formula	system	functional	remark	result
a 2-atom Mg cluster on TiN(111), with a full layer of O in the places of the next N	lowest flat-lying form	r²SCAN+rVV10	an idealized termination	shortest Mg-Mg internuclear distance in the cluster 3.03 Å; shortest adsorbate–O(surface) distance 1.99 Å; cluster net charge from Bader analysis 2.85 e; net Hirshfeld spin moment of the cluster 0.8 μB; adhesion energy relative to the free cluster frozen in its supported geometry (positive = bound) 5.08 eV
supported 4-atom Mg cluster on hydroxylated m-HfO2(-111) bearing 2.3 terminal and 2.3 bridging OH groups per square nanometre	lowest-energy 2D structure, lying flat	r²SCAN+rVV10	-	shortest Mg-Mg internuclear distance in the cluster 2.88 Å; shortest adsorbate–O(surface) distance 2.00 Å; net Hirshfeld spin moment of the cluster 0.1 μB; adhesion energy relative to the free cluster frozen in its supported geometry (positive = bound) 4.11 eV